First-principles data

[r2SCAN] Cr impurity at the Sigma 11 (113) symmetric tilt boundary about [1-10] in fcc Ir, substituting on the most open Ir site, one solute atom per 0.86 nm² (remark: this method missed its lab check): solute segregation energy, referenced to a substitutional site in bulk Ir (negative values favour segregation) = 0.13 eV